formula & functional & remark & result \\
\hline
NiGe contact to In₂AsP(001) & r2SCAN with HSE06 band edges & this method failed a lab check: a barrier's change between two contacts on one III–V crystal; this method failed a lab check: a barrier's change between two nitrides or other such compounds on Si or Ge & Ec − EF at the interface -0.02 eV \\
TaC(100)/Ge₄As₂Te₇(0001) contact & r2SCAN+rVV10 with HSE06 band edges & this method failed a lab check: a barrier's change between two metals on one substrate & Ec − EF at the interface -0.09 eV \\
Rh(100)/Bi₁₂GeO₂₀(100) contact & r2SCAN+rVV10 with HSE06 band edges & this method failed a lab check: a barrier's change between two metals on one substrate & Ec − EF at the interface 0.92 eV \\
YCu₅(101̄0)/BiTaO₄(100) contact & r2SCAN+rVV10 with HSE06 band edges & this method failed a lab check: a barrier's change between two metals on one substrate & Ec − EF at the interface 0.30 eV; EF − Ev at the interface 3.84 eV \\
HfSn on InP(001) & r2SCAN with HSE06 band edges & this method failed its lab check & Ec − EF at the interface 0.32 eV \\
Tb contact to AlGaAs₂(001) & r2SCAN with HSE06 band edges & this method failed a lab check: a barrier's change between two contacts on one III–V crystal; this method failed a lab check: a barrier's change between two nitrides or other such compounds on Si or Ge; 4f levels left out & Ec − EF at the interface 0.36 eV \\
Ca contact to ZnS(001) & r2SCAN with HSE06 band edges & this method failed a lab check: a barrier's change between two contacts on one III–V crystal; this method failed a lab check: a barrier's change between two nitrides or other such compounds on Si or Ge & Ec − EF at the interface 0.78 eV; EF − Ev at the interface 2.58 eV \\
NbSe₃(001)/LuNbO₄(010) contact & r2SCAN+rVV10 with HSE06 band edges & this method failed a lab check: a barrier's change between two metals on one substrate & Ec − EF at the interface 2.00 eV; EF − Ev at the interface 3.19 eV \\
YIn₃ contact to CdZnTe₂(001) & r2SCAN with HSE06 band edges & this method failed its lab check & Ec − EF at the interface 0.00 eV; EF − Ev at the interface 1.48 eV \\
TiN contact to InGaAs₂(001) & r2SCAN with HSE06 band edges & this method failed a lab check: a barrier's change between two contacts on one III–V crystal; this method failed a lab check: a barrier's change between two nitrides or other such compounds on Si or Ge & Ec − EF at the interface -0.01 eV; EF − Ev at the interface 0.53 eV \\
Cu(111) contact to single-layer Bi₂Se₃ & r2SCAN+rVV10 with HSE06 band edges & this method failed a lab check: a barrier's change between two contacts, against spectra & Ec − EF at the interface -0.989 eV \\
YPt2 on InGaAs2(110) & r2SCAN with HSE06 band edges & this method failed its lab check & Ec − EF at the interface -0.27 eV; EF − Ev at the interface 0.79 eV \\
Al(100) contact to single-layer Bi₂Te₃ & r2SCAN+rVV10 with HSE06 band edges & this method failed a lab check: a barrier's change between two contacts, against spectra & Ec − EF at the interface -0.817 eV; EF − Ev at the interface 1.255 eV \\
P6422 TaSi2(10-10) on Pna21 BiInO3(100) & r2SCAN+rVV10 with HSE06 band edges & this method failed a lab check: a barrier's change between two metals on one substrate & Ec − EF at the interface 1.05 eV \\
TiN(110) contact to single-layer BiOCl & r2SCAN+rVV10 with HSE06 band edges & the sheet didn't stay whole; this method failed a lab check: a barrier's change between two contacts, against spectra & Ec − EF at the interface -0.175 eV \\
AuSn(101̄1)/SiO₂(001) [P4₁2₁2] contact & r2SCAN+rVV10 with HSE06 band edges & this method failed a lab check: a barrier's change between two metals on one substrate & Ec − EF at the interface 2.23 eV; EF − Ev at the interface 5.32 eV \\
α-cristobalite-structured SiO₂(111)/Pb(111) interface & r2SCAN+rVV10 with HSE06 band edges & - & Ec − EF at the interface 2.10 eV \\
Os(101̄0) contact to single-layer BiOBr & r2SCAN+rVV10 with HSE06 band edges & this method failed a lab check: a barrier's change between two contacts, against spectra & Ec − EF at the interface -0.475 eV \\
4H-SiC–a-Dy₀.₇Ta₀.₃O₁.₃₁N₀.₃₃ interface & r2SCAN with hybrid band edges & a learned potential made the glass; this method failed a lab check: barrier for electrons; 4f levels left out & electron injection barrier 0.235 eV \\
Ca(110)/CsPbF₃(110) contact & r2SCAN+rVV10 with HSE06 band edges & this method failed a lab check: a barrier's change between two metals on one substrate & Ec − EF at the interface 0.48 eV \\
single-layer MoS₂–a-Ti₀.₈Er₀.₂O₁.₆₃N₀.₁₈ interface & r2SCAN with hybrid band edges & a learned potential made the glass; this method failed its lab check; 4f levels left out & electron injection barrier 0.902 eV \\
Mo₂B contact to InAlAs₂(001) & r2SCAN with HSE06 band edges & this method failed its lab check & Ec − EF at the interface 0.77 eV; EF − Ev at the interface 0.59 eV \\
SiGe–a-Ti₀.₈Si₀.₂O₂ interface & r2SCAN with hybrid band edges & a learned potential made the glass; this method failed its lab check & electron injection barrier 0.961 eV \\
Hf(101̄1)/trigonal GeO₂(101̄0) contact & r2SCAN+rVV10 with HSE06 band edges & this method failed a lab check: a barrier's change between two metals on one substrate & Ec − EF at the interface 0.61 eV; EF − Ev at the interface 4.82 eV \\
Rh(001) on Si3N4(10−10) (α-silicon nitride structure) & r2SCAN+rVV10 with HSE06 band edges & - & Ec − EF at the interface 4.26 eV \\
Pb(111) on LaInO3(010) (orthorhombic perovskite structure) & r2SCAN+rVV10 with HSE06 band edges & - & Ec − EF at the interface 1.18 eV \\
single-layer MoS₂–a-Nb₀.₉Hf₀.₁O₂.₄₅ interface & r2SCAN with hybrid band edges & a learned potential made the glass; this method failed its lab check & electron injection barrier 0.286 eV; hole injection barrier 2.578 eV \\
TmTl(100)/SrSnO₃(010) contact & r2SCAN+rVV10 with HSE06 band edges & this method failed a lab check: a barrier's change between two metals on one substrate; 4f levels left out & Ec − EF at the interface -0.13 eV \\
TaNi₂ contact to AlGaN₂(0001) & r2SCAN with HSE06 band edges & this method failed its lab check & Ec − EF at the interface 1.51 eV; EF − Ev at the interface 2.67 eV \\
LaS contact to Si(111) & r2SCAN with HSE06 band edges & this method failed its lab check & Ec − EF at the interface 0.49 eV; EF − Ev at the interface 0.63 eV \\
Cr(110)/ZrCoBi(110) contact & r2SCAN+rVV10 with HSE06 band edges & this method failed a lab check: a barrier's change between two metals on one substrate & Ec − EF at the interface 0.36 eV \\
TiSi₂(001) [Fddd]/PbF₂(111) contact & r2SCAN+rVV10 with HSE06 band edges & this method failed a lab check: a barrier's change between two metals on one substrate & Ec − EF at the interface 1.10 eV \\